HSE06 predicts that rhombohedral Er$_2$CO [No. 166] (remark: 4f levels left out) has a calculated lowest direct bandgap of 0.55 eV.
r2SCAN gives MgIn2GeO6 [R3] a formation energy from the elements of -2.06 eV per atom.
r2SCAN gives monoclinic KCu$_3$Sb$_2$ [No. 12] a degree of current spin polarization (negative when minority-spin dominated) of 0.00 %, a minimum plasma frequency over all directions of 1.82 eV, a largest plasma energy ħω_p along any direction of 5.28 eV, a ρλ product of 22.4 10⁻¹⁶ Ω m², a ρλ along the best axis of 11.4 10⁻¹⁶ Ω m² and a ρλ along the worst axis of 80.5 10⁻¹⁶ Ω m².
PBEsol predicts that V64NiAl31C32 [P-6m2] has a total magnetic moment per atom of 0.00 Bohr magnetons per atom.
the study of adsorption in HSE06+D4 (starting from r2SCAN+rVV10's structures) gives a (11$\bar{2}$1)-oriented hexagonal YCu$_2$Ga$_3$ surface [No. 191] an energy of adsorption of hydrogen from D4-corrected HSE06 of -0.316 eV.
r2SCAN+U predicts that orthorhombic Zn$_2$Ni$_{11}$O$_{13}$ [No. 71] has a volume per atom of 9.2 A^3/atom.
r2SCAN gives a (150)-oriented orthorhombic Y$_2$Ni$_4$Ga$_3$ surface [No. 64] (without spin polarization) a work function φ of 3.65 eV.
r2SCAN gives zeta-Ta4C3 [R-3m] a theoretical density of 14.68 g/cc, a decomposition energy (negative if stable) of -2 meV/atom, a cohesion energy of 8.52 eV per atom and a density of states at the Fermi level of 0.20 per eV per atom.
r2SCAN+rVV10 predicts that cubic Sc$_6$Os$_7$Al$_{16}$ [No. 225] has a volume per atom of 16.1 A^3/atom.
r2SCAN predicts that hexagonal CaPd$_2$Pt$_3$ [No. 191] has a formation energy from the elements of -0.55 eV per atom.
r2SCAN gives a (100)-oriented monoclinic FeCoSi$_2$ surface [No. 4] a H$_2$O adsorption energy ΔE$_{ads}$ in the molecular state from r2SCAN of -0.65 eV.
PBEsol gives orthorhombic AuGa [No. 62] a theoretical density of 12.74 g/cc, a decomposition energy (negative if stable) of -31 meV/atom and a density of states at the Fermi level of 0.25 per eV per atom.
r2SCAN gives orthorhombic VMnP$_2$ [No. 26] (remark: the magnetic order is undecided) a total magnetic moment per atom of 0.00 Bohr magnetons per atom.
r2SCAN, Reuss's bound at 300 K predicts that rocksalt titanium(III) nitride [No. 225] has a bulk modulus (Reuss bound) at 300 K calculated with r²SCAN of 284.0 GPa. When it is measured, the bulk modulus is 325 GPa (cubic).
HSE06 with spin-orbit coupling where it matters, at 300 K gives monoclinic In$_2$SiS$_4$ [No. 12] a HSE06 hole DOS mass of 1.18 m₀.
HSE06 gives Sc7Pt2S2 [Imm2] a calculated energy band gap of 0.00 eV.
r2SCAN gives cubic Y$_6$In$_2$O [No. 225] (remark: the magnetic order is undecided) a total magnetic moment per atom of 0.39 Bohr magnetons per atom.
r2SCAN+rVV10 predicts that the (331) surface of MgAuIn [F-43m] has a surface energy γ of 1.03 J/m2.
r2SCAN+rVV10 predicts that rhombohedral Bi$_2$Sn$_3$Te$_6$ [No. 166] has a volume per atom of 33.2 A^3/atom.
r2SCAN gives a (110)-oriented orthorhombic Pd$_3$InSb$_2$ surface [No. 63] a meta-GGA (r2SCAN) adsorption energy for *H of -0.28 eV, a CO adsorption energy using the regularized-restored SCAN (r²SCAN) functional of -1.04 eV and a r²SCAN adsorption energy difference ΔE_H − ΔE_CO of 0.76 eV.
r2SCAN gives monoclinic NiFeV$_4$O$_{12}$ [No. 5] a volume per atom of 13.1 A^3/atom.
HSE06 gives cubic NaSrSnNbO$_6$ [No. 216] a calculated lowest direct bandgap of 5.03 eV.
HSE06, on the structure from r2SCAN, of the electrons alone, at long wavelengths predicts that monoclinic rubidium tantalate has a n (HSE06) of 1.819 and a HSE06-calculated refractive-index anisotropy Δn of 0.128.
r2SCAN predicts that a (10$\bar{1}$7)-oriented rhombohedral Zr$_2$Mn$_3$Ni surface [No. 166] has a work function φ of 3.61 eV.